Q: What does r2SCAN give for S5 Se3 Sn4 [R3m, rhombohedral]?
A: The theoretical density is 4.82 g/cm³, the E_compound − E_competing phases is 9 meV per atom and the cohesive energy per atom is 3.41 eV per atom.

Task: estimate the r2SCAN result for antiperovskite Fe₃PdN.
Answer: theoretical density 8.41 g/cm³, E_compound − E_competing phases -31 meV per atom, cohesive energy per atom 4.73 eV per atom and DOS at E_F 0.66 per eV per atom

Task: estimate the r2SCAN result for O20 Sb1 Ti6 Zr3 [P1, triclinic].
Answer: theoretical density 5.12 g/cm³, E_compound − E_competing phases 20 meV per atom and cohesive energy per atom 6.73 eV per atom

Task: estimate the r2SCAN result for BaSi2-type barium digermanide.
Answer: theoretical density 5.11 g/cm³, E_compound − E_competing phases -60 meV per atom and cohesive energy per atom 3.90 eV per atom
As measured, it has a density of 5.14 g/cm³ (orthorhombic BaSi2 type).

Task: estimate the r²SCAN+rVV10 result for BaCaTe2 [Fd-3m].
Answer: theoretical density 4.82 g/cm³, E_compound − E_competing phases 25 meV per atom and cohesive energy per atom 4.36 eV per atom

Task: estimate the PBEsol result for the titanium tungsten carbide Ti₂W₂C₃ [Cmmm, orthorhombic].
Answer: theoretical density 10.79 g/cm³, E_compound − E_competing phases 62 meV per atom and DOS at E_F 0.38 per eV per atom

Q: What does r2SCAN give for Os3Ga2As5 [I4/mmm]?
A: The theoretical density is 10.89 g/cm³, the cohesive energy per atom is 4.55 eV per atom and the DOS at E_F is 0.086 per eV per atom.

Q: What does r²SCAN+rVV10 give for Cl1 La1 Li1 O5 Ti1 Y1 [P4/nmm, tetragonal]?
A: The theoretical density is 4.78 g/cm³, the E_compound − E_competing phases is 126 meV per atom and the cohesive energy per atom is 6.41 eV per atom.

Q: What does r2SCAN give for the rubidium tungsten oxide Rb₄W₄O₁₃ [P4/mmm, tetragonal]?
A: The theoretical density is 7.42 g/cm³, the E_compound − E_competing phases is 79 meV per atom, the cohesive energy per atom is 5.69 eV per atom and the DOS at E_F is 0.09 per eV per atom.

Task: estimate the r2SCAN result for the scandium aluminum nitride Sc₂AlN₃ [C2/m, monoclinic].
Answer: theoretical density 3.88 g/cm³, E_compound − E_competing phases 205 meV per atom and cohesive energy per atom 6.13 eV per atom

Q: What does r2SCAN give for the strontium niobium oxide SrNb₃O₆ [P6₃/mcm, hexagonal]?
A: The theoretical density is 5.43 g/cm³, the E_compound − E_competing phases is 12 meV per atom, the cohesive energy per atom is 6.68 eV per atom and the DOS at E_F is 0.18 per eV per atom.

Q: What does r2SCAN give for the cesium scandium oxide CsScO₂ [R3̄m, rhombohedral]?
A: The theoretical density is 5.40 g/cm³, the E_compound − E_competing phases is 121 meV per atom and the cohesive energy per atom is 5.39 eV per atom.